PBEsol + Landauer transport run on Cu_Al substitution at the Σ3 (112)[1-10] STGB in CsCl-type NiAl, 4.98 solute atoms per nm² (remark: the same calculation in r2SCAN missed its lab check on pure metals' clean boundaries; may not be converged) finished: ΔRA relative to the clean boundary = 0.119 fΩ m², resistance–area product (RA) = 0.399 fΩ m², mean reflection coefficient for electrons = 29.5 %, specific Landauer conductance (per unit area) = 0.7398 ×10¹⁵ S/m²
r²SCAN + Landauer transport run on nitrogen at a coherent Σ3 (111)[1-10] twin boundary in face-centered cubic rhodium, interstitial, 5.33 solute atoms per nm² (remark: this method missed its lab check on pure metals' clean boundaries; the solute hardly binds there; the solute's site lies off the boundary plane; may not be converged) finished: ΔRA relative to the clean boundary = 0.233 fΩ m², resistance–area product (RA) = 0.307 fΩ m², mean reflection coefficient for electrons = 40.5 %, specific Landauer conductance (per unit area) = 1.320 ×10¹⁵ S/m²
PBEsol + Landauer transport run on Ag substituting for Si at the Σ11 (113)[1-10] symmetric tilt grain boundary in fluorite CoSi2, 1.07 solute atoms per nm² (remark: the same calculation in r2SCAN missed its lab check on pure metals' clean boundaries; may not be converged) finished: ΔRA relative to the clean boundary = 0.11 fΩ m², resistance–area product (RA) = 1.98 fΩ m², mean reflection coefficient for electrons = 61.6 %, specific Landauer conductance (per unit area) = 0.3114 ×10¹⁵ S/m²
r²SCAN + Landauer transport run on B at the Σ5 (310)[001] symmetric tilt grain boundary in bcc Mo, interstitial, 1.27 solute atoms per nm² (remark: this method missed its lab check on pure metals' clean boundaries) finished: ΔRA relative to the clean boundary = 0.034 fΩ m², resistance–area product (RA) = 0.701 fΩ m², mean reflection coefficient for electrons = 46.2 %, specific Landauer conductance (per unit area) = 0.6596 ×10¹⁵ S/m²
LAK + Landauer transport run on interstitial B at the (011) twin boundary in MnP-type NiSi, 3.01 solute atoms per nm² (remark: the same calculation in r2SCAN missed its lab check on pure metals' clean boundaries; may not be converged) finished: ΔRA relative to the clean boundary = 0.54 fΩ m², resistance–area product (RA) = 2.43 fΩ m², mean reflection coefficient for electrons = 57.6 %, specific Landauer conductance (per unit area) = 0.2374 ×10¹⁵ S/m²
LAK + Landauer transport run on interstitial oxygen at an asymmetric 22° grain boundary in hexagonal close-packed ruthenium, boundary planes (10 -9 -1 7)/(5 -11 6 7), site ranked 114 of 136 from the most stable by a learned potential, 0.84 solute atoms per nm² (remark: the same calculation in r2SCAN missed its lab check on pure metals' clean boundaries) finished: ΔRA relative to the clean boundary = 0.074 fΩ m², resistance–area product (RA) = 0.738 fΩ m², average reflection probability R for electrons incident from the (10 -9 -1 7) grain = 53.5 %, average reflection probability R for electrons incident from the (5 -11 6 7) grain = 54.6 %, specific Landauer conductance (per unit area) = 0.7320 ×10¹⁵ S/m²
r²SCAN + Landauer transport run on interstitial C at the Σ3 (111)[1-10] STGB in CsCl-structured RuAl, 6.49 solute atoms per nm² (remark: this method missed its lab check on pure metals' clean boundaries; the solute hardly binds there; the solute's site lies off the boundary plane; the solute changed the boundary's structure; may not be converged) finished: ΔRA relative to the clean boundary = 0.52 fΩ m², resistance–area product (RA) = 2.02 fΩ m², mean reflection coefficient for electrons = 73.7 %, specific Landauer conductance (per unit area) = 0.3651 ×10¹⁵ S/m²
PBEsol + Landauer transport run on S segregated to the Σ75 (3 -4 0)/(2 -11 10) asymmetric grain boundary (52.2°) in fcc Ir, lowest arrangement found, 3.61 solute atoms per nm² (remark: the same calculation in r2SCAN missed its lab check on pure metals' clean boundaries; the solute changed the boundary's structure) finished: ΔRA relative to the clean boundary = 0.106 fΩ m², resistance–area product (RA) = 0.678 fΩ m², average reflection probability R for electrons incident from the (3 -4 0) grain = 58.4 %, average reflection probability R for electrons incident from the (2 -11 10) grain = 57.8 %, specific Landauer conductance (per unit area) = 0.8567 ×10¹⁵ S/m²
r²SCAN + Landauer transport run on C-doped Σ13 (510)[001] symmetric tilt GB in fcc Cu, interstitial, 1.02 solute atoms per nm² (remark: this method missed its lab check on pure metals' clean boundaries; may not be converged) finished: ΔRA relative to the clean boundary = 0.13 fΩ m², resistance–area product (RA) = 0.242 fΩ m², mean reflection coefficient for electrons = 21.5 %, specific Landauer conductance (per unit area) = 0.8871 ×10¹⁵ S/m²
PBEsol + Landauer transport run on symmetric [1-10] tilt grain boundary on the (112) plane of C11b MoSi2 containing W in place of Mo, 4.89 solute atoms per nm² (remark: the same calculation in r2SCAN missed its lab check on pure metals' clean boundaries; the solute hardly binds there; the solute's site lies off the boundary plane; may not be converged; sensitive to the cell, as the crystal has few channels) finished: ΔRA relative to the clean boundary = -0.1 fΩ m², resistance–area product (RA) = 13.7 fΩ m², mean reflection coefficient for electrons = 66.4 %, specific Landauer conductance (per unit area) = 0.04861 ×10¹⁵ S/m²
r²SCAN + Landauer transport run on Ru on the Sc site at the Σ5 (310)[001] symmetric tilt grain boundary of L1_2 Al3Sc, 1.89 solute atoms per nm² (remark: this method missed its lab check on pure metals' clean boundaries; may not be converged) finished: ΔRA relative to the clean boundary = 0.45 fΩ m², resistance–area product (RA) = 2.24 fΩ m², mean reflection coefficient for electrons = 56.5 %, specific Landauer conductance (per unit area) = 0.2519 ×10¹⁵ S/m²
PBEsol + Landauer transport run on Co substituting for Al at the (211) twin boundary in θ-CuAl2, 2.71 solute atoms per nm² (remark: the same calculation in r2SCAN missed its lab check on pure metals' clean boundaries; may include another fault beside the boundary; what a magnetic solute adds depends strongly on the functional; the functionals differ on the solute's moment; may not be converged; its magnetic state is unsure) finished: ΔRA relative to the clean boundary = 0.443 fΩ m², resistance–area product (RA) = 1.31 fΩ m², mean reflection coefficient for electrons = 56.4 %, specific Landauer conductance (per unit area) = 0.4306 ×10¹⁵ S/m²